thortveitite (Sc2Si2O7) by GGA-PBE (remark: doubtful: it includes the strain energy of another functional's geometry) => formation enthalpy -3.2 eV/atom
MoSiC2 in R3m by GGA-PBEsol (remark: without LO-TO splitting) => highest phonon wavenumber at q = 0 (without LO–TO splitting) 778 cm^-1